Calculations on amorphous Al75Hf10Zr10La5 oxide with r²SCAN+rVV10 (remark: a learned potential made the glass) yield a specific mass of 4.41 g/cm³.
Calculations on amorphous Co$_{0.73}$B$_{0.15}$Ga$_{0.12}$ with r²SCAN (remark: a learned potential made the glass) yield a gravimetric density of 8.411 g/cm³, a CN_avg of 12.05, an average bond distance of 2.444 angstrom and a formation energy E$_f$ of 0.029 eV per atom.
Calculations on amorphous Fe69P24Co7 with r²SCAN (remark: a learned potential made the glass) yield a specific mass of 7.10 g/cm³.
Calculations on amorphous InGaZnO$_x$ (In:Ga:Zn = 56:30:14) with r²SCAN+rVV10 (remark: a learned potential made the glass) yield a gravimetric density of 6.302 g/cm³, an elastic modulus (E) of 110.126 GPa, an average number of nearest neighbors per cation of 5.100, an average bond distance of 2.067 angstrom and a formation energy E$_f$ of -1.830 eV per atom.
With r²SCAN+rVV10, we obtain for amorphous Sb$_{0.5}$Se$_{0.39}$P$_{0.11}$ (remark: a learned potential made the glass) a gravimetric density of 5.348 g/cm³, an elastic modulus (E) of 26.181 GPa, a CN_avg of 2.773, an average bond distance of 2.679 angstrom and a formation energy E$_f$ of -0.052 eV per atom.
Calculations on amorphous hafnium oxynitride (HfO$_{1.021}$N$_{0.653}$) with r²SCAN+rVV10 (remark: a learned potential made the glass) yield a specific mass of 10.0 g/cm³.
Calculations on amorphous Y$_{0.45}$Si$_{0.37}$Mg$_{0.18}$O$_{1.59}$ with a learned potential yield a specific mass of 3.926 g/cm³, a number of atoms per unit volume of 76.390 atoms/nm³ and a coordination number averaged over all cations of 5.398.
Calculations on amorphous Ti$_{0.46}$Ge$_{0.33}$Ta$_{0.21}$O$_{2.1}$ with r²SCAN+rVV10 (remark: a learned potential made the glass) yield a specific mass of 4.69 g/cm³.
With r²SCAN+rVV10, we obtain for amorphous In$_{0.57}$Hf$_{0.25}$Zn$_{0.18}$O$_{1.54}$ (remark: a learned potential made the glass) a specific mass of 7.38 g/cm³.
Calculations on amorphous Al$_{0.86}$Nb$_{0.09}$W$_{0.05}$O$_x$ with r²SCAN+rVV10 (remark: a learned potential made the glass) yield a gravimetric density of 3.767 g/cm³, an elastic modulus (E) of 141.235 GPa, an average number of nearest neighbors per cation of 4.785, an average bond distance of 1.831 angstrom and a formation energy E$_f$ of -3.105 eV per atom.
Calculations on amorphous Fe$_{0.68}$B$_{0.16}$Si$_{0.16}$ with r²SCAN (remark: a learned potential made the glass) yield a specific mass of 6.82 g/cm³.
With r²SCAN+rVV10, we obtain for amorphous Al$_{0.4}$Si$_{0.3}$Mg$_{0.23}$P$_{0.07}$O$_{1.6}$ (remark: a learned potential made the glass) a specific mass of 2.85 g/cm³.